Calculated properties

Within r2SCAN+rVV10, Ga2GeSb (space group I4/mmm, tetragonal) is found to have a density ρ of 6.49 g/cc, a ΔE vs. competing phases of 302 meV/atom, an E_coh of 3.03 eV per atom and a density of states at the Fermi energy of 0.45 per eV per atom. Fe3B2 (space group P4/mbm, tetragonal) was studied in r2SCAN, where its largest atomic magnetic moment equals 2.68 Bohr magnetons, its magnetic polarization J equals 1.90 T, its unsigned degree of spin polarisation at EF equals 32 % and its energy of the lowest non-ferromagnetic order relative to the ferromagnetic state equals 126 meV per magnetic atom.